Calculated properties

Tl2AgCo3F12 (R-3m); r2SCAN+U; density of states effective mass for electrons 7.4 m₀; effective density of states in the conduction band at 300 K 5.1e+20 cm⁻³; splitting between the lowest CB and the next like-spin CB 0.03 eV; energy separation to the opposite-spin conduction band minimum 0.15 eV; mh 15 m₀; mh* (DOS) 11 m₀
rhombohedral CdIn6Br8 (R-3); r2SCAN+rVV10; density of states effective mass for electrons 0.49 m₀; effective density of states in the conduction band at 300 K 8.5e+18 cm⁻³; ΔE to next CB 0.76 eV; mh 2.1 m₀; mh* (DOS) 6.8 m₀; hole effective density of states (Nv) at 300 K 4.4e+20 cm⁻³
RbAlAs2O7 (P-1); r2SCAN; density of states effective mass for electrons 0.50 m₀; effective density of states in the conduction band at 300 K 8.8e+18 cm⁻³; ΔE to next CB 1.48 eV; mh 6.3 m₀; mh* (DOS) 7.5 m₀; hole effective density of states (Nv) at 300 K 5.2e+20 cm⁻³
triclinic Mn3S4 (P-1); r2SCAN; density of states effective mass for electrons 1.2 m₀; effective density of states in the conduction band at 300 K 3.1e+19 cm⁻³; splitting between the lowest CB and the next like-spin CB 0.60 eV; mh 1.1 m₀; mh* (DOS) 2.2 m₀; hole effective density of states (Nv) at 300 K 8e+19 cm⁻³
monoclinic AgAsOF4 (P2_1/c); r2SCAN; density of states effective mass for electrons 0.50 m₀; effective density of states in the conduction band at 300 K 9e+18 cm⁻³; ΔE to next CB 0.85 eV; mh 9.7 m₀; mh* (DOS) 12 m₀; hole effective density of states (Nv) at 300 K 1e+21 cm⁻³
triclinic CaTi11O20 (P-1); r2SCAN+U; density of states effective mass for electrons 6.5 m₀; effective density of states in the conduction band at 300 K 4.2e+20 cm⁻³; splitting between the lowest CB and the next like-spin CB 0.01 eV; mh* (DOS) 12 m₀; hole effective density of states (Nv) at 300 K 1e+21 cm⁻³; separation of the two highest valence bands in the VBM spin channel 0.08 eV
KSrBr3 (R-3); r2SCAN+rVV10; density of states effective mass for electrons 0.39 m₀; effective density of states in the conduction band at 300 K 6.1e+18 cm⁻³; ΔE to next CB 1.30 eV; mh 6.2 m₀; mh* (DOS) 4.7 m₀; hole effective density of states (Nv) at 300 K 2.6e+20 cm⁻³
triclinic K3Sr2WO6 (P-1); r2SCAN+U; density of states effective mass for electrons 0.83 m₀; effective density of states in the conduction band at 300 K 1.9e+19 cm⁻³; splitting between the lowest CB and the next like-spin CB 0.35 eV; energy separation to the opposite-spin conduction band minimum 0.23 eV; mh 28 m₀; mh* (DOS) 15 m₀